Q: What does revPBE give for hexagonal tungsten phosphide (space group No. 187)?
A: The mean density of states in a window of roughly ±0.2 eV centred on E_F is 0.405 states/eV per atom and the ⟨v_F⟩ is 6.496 10⁵ m/s.